First-principles data

1. AgAt [F-43m]: PBEsol (remark: without LO-TO splitting) ω_max(Γ) 98 cm-1